| compound | system | method | carbon-13 contact hyperfine coupling [MHz] | ¹³C anisotropic hyperfine parameter b (A∥ = a + 2b) [MHz] | spin-up minus spin-down electron count in the atom's Voronoi cell [electrons] |
|---|---|---|---|---|---|
| 4H-carborundum | vacancy–fluorine complex (V_{Si}–F_{i}), 4H polytype, charge -2, spin 1/2, on the quasi-cubic site of Si, about Cs symmetry, nucleus: C with 4 Si at 1.87 to 1.90 Å, 2.94 Å from the atom with the most spin, mean of 2 alike | PBEsol on HSE06 geometries | 5.13 | 1.36 | 0.010 |